{"compound": "a-InGaZnO4 (cooling rate 270 K/ps)", "system": "O atom (bonded to 2 In and 1 Ga; 2.86 Å from the defect) at interstitial H (charge -1; as H on metal; nearest metals Ga at 1.7 Å, In at 2.0 Å, In at 2.7 Å, Ga at 3.1 Å and Ga at 3.1 Å)", "method": "r2SCAN", "remark": "not checked against measurements; a learned potential made the glass; usually not the lowest form at this charge; without the cell's charged background, about 0.2 eV higher per unit of positive charge; with the core hole its sign may differ", "initial-state chemical shift of the O 1s binding energy from its mean in the defect-free film [eV]": -0.69, "initial-state O 1s core-level binding energy shift relative to the same atom in the defect-free structure [eV]": -0.34}
{"compound": "the reaction CH2CH* → C2H2* + H* on Si-terminated C49-TiSi2(021) (axes a < c < b)", "method": "harmonic transition-state theory on RPBE//rev-vdW-DF2", "base-10 logarithm of the forward reaction rate constant in s⁻¹ at 200 °C": 4.9, "base-10 logarithm of the forward reaction rate constant in s⁻¹ at 300 °C": 6.3, "base-10 logarithm of the forward reaction rate constant in s⁻¹ at 400 °C": 7.2, "log10 of the reverse reaction rate per site in s⁻¹ at unit coverages and 300 °C": 7.7}
{"compound": "freestanding 1T-ZrS2 monolayer with one Zr adatom", "method": "HSE06", "remark": "a further charge may be stable", "largest stable q (signed) [e]": 2, "stable charge state, min. [e]": -1}
{"compound": "isolated F⁰–Xe⁰ atom pair", "system": "lowest potential curve found, separated-atom asymptote set to zero", "method": "scalar-relativistic Hartree-Fock", "remark": "not checked against measurements", "V(r = 1.1 Å) [eV]": 50.57, "V(r = 1.2 Å) [eV]": 31.28, "V(r = 1.3 Å) [eV]": 19.65, "V(r = 1.4 Å) [eV]": 12.62, "V(r = 1.5 Å) [eV]": 8.318, "V(r = 1.6 Å) [eV]": 5.651}
{"compound": "Mg2Au", "space_group": "Pnma", "system": "r²SCAN meta-GGA geometry, axes labelled c, a, b from longest to shortest", "method": "PBEsol + Boltzmann transport with a constant mean free path", "remark": "the same calculation in r2SCAN missed its lab check", "Hall carrier density at 295 K from the absolute value of the average Hall coefficient [×10²² cm⁻³]": 14.6, "Hall mobility at 295 K divided by the mean free path in nm [cm² V⁻¹ s⁻¹]": 0.400}
{"compound": "In2O3 (amorphous)", "system": "In atom (neighbours O at 2.07, 2.11, 2.12 and 2.27 Å; nearest metal In at 3.04 Å; 2.11 Å from the defect) at an O vacancy (charge +1; the missing O was bonded to 3 In; nearest metals In at 2.0 Å, In at 2.1 Å, In at 2.5 Å, In at 3.4 Å and In at 3.7 Å)", "method": "LAK on r2SCAN geometries", "remark": "not checked against measurements; a learned potential made the glass; the isotropic part lacks core polarization; this form is never the stable one in HSE06", "a_iso(¹¹⁵In) [MHz]": 1040, "¹¹⁵In hyperfine coupling tensor principal component (smallest in magnitude) [MHz]": 974, "principal value of A(¹¹⁵In) with the second-largest magnitude [MHz]": 976, "¹¹⁵In A-tensor principal value (largest by absolute value) [MHz]": 1169}
{"compound": "cleavage of the B(NH2)2–F bond in gas-phase BF(NH2)2", "method": "CCSD(T)//ωB97X-D3(BJ)", "remark": "not checked against measurements", "bond dissociation energy (BDE) at 0 K [eV]": 7.22}
{"compound": "cubic cadmium sulfide", "space_group": "F-43m", "system": "F substituting for S (F_S)", "method": "HSE06 + a hydrogenic model with r2SCAN's band mass", "remark": "not converged with the cell's size; this method missed its lab check", "charge-state transition level (+/0) referenced to the VBM [eV]": 2.08, "charge-state transition level (+/0) under the CBM [eV]": 0.03, "experiment": "CdS (P63mc): defect level below the conduction band = 35.1 meV (for F, donor), defect level below the conduction band = 35.1 meV (for F, donor, S site)"}
{"compound": "zinc-blende indium phosphide", "system": "Sn substituting for In (Sn_In), charge +1, atom: In with 4 P at 2.55 to 2.60 Å, 4.2 Å from the defect", "method": "PBEsol ΔSCF on r2SCAN geometries", "remark": "such values missed their lab check, which had only other elements; one k-point can split like atoms by about 0.3 eV", "In 3d binding energy shift with respect to the pristine bulk [eV]": 0.27}
{"compound": "second transition state in the aqueous cleavage of the Si-O bond of SiH3-OSiH3 (a cluster model of hydrogen silsesquioxane) by acid hydrolysis with H3O⁺", "system": "3 further explicit waters, etchant at 1 mol/L, associative path; at this point: H transfer", "method": "ωB97M-V/SMD//B3LYP-D4", "Wiberg bond index of the Si–O bond to the leaving group": 0.45, "q_IAO(central Si) [e]": 0.97, "IAO charge q(O) of the leaving atom [e]": -0.91}
{"compound": "Mo(321) with adsorbed BHCl2", "method": "detailed balance with unit sticking on r2SCAN+rVV10//rev-vdW-DF2", "remark": "the same calculation in rev-vdW-DF2 missed its lab check on binding energies; some starts fell apart, so it may be short-lived", "desorption rate constant at 200 °C, log10(k/s⁻¹)": -12.1, "desorption rate constant at 300 °C, log10(k/s⁻¹)": -7.0, "desorption rate constant at 400 °C, log10(k/s⁻¹)": -3.5}
{"compound": "α-quartz silica", "system": "As interstitial (As_i), μi = μi(pure element) for every species", "method": "rev-vdW-DF2 with HSE06 band edges", "remark": "a lower state may be missing; not checked against measurements", "energy of defect formation with the Fermi level at the gap centre [eV]": 4.81, "thermodynamically stable charge state at EF = E_VBM + Eg/2 [e]": 0.00}